DFT results

MgHfCoGa (F4̄3m); RPA@r2SCAN; enthalpy of formation -0.19 eV per atom
TaIr (Cmmm); MACE-MPA-0 (machine-learned potential); enthalpy of formation -0.53 eV per atom
LaLuO₃ (P6₃/mmc); r2SCAN+rVV10; enthalpy of formation -3.80 eV per atom
BaIr₂Sb₂ (I4/mmm); rVV10; enthalpy of formation -0.44 eV per atom
BeMn₄Se₂Te₃ (Cm); SevenNet-l3i5 (machine-learned potential) (remark: not the ground state); enthalpy of formation -0.27 eV per atom
Cu3AsO2Se2 (C2); r2SCAN+D3(BJ)-ATM; enthalpy of formation -0.43 eV per atom
RhZn₂Ga (P6₃/mmc); SOGGA; enthalpy of formation -0.33 eV per atom
TaMoW3 (I4mm); SevenNet-l3i5 (machine-learned potential); enthalpy of formation -0.10 eV per atom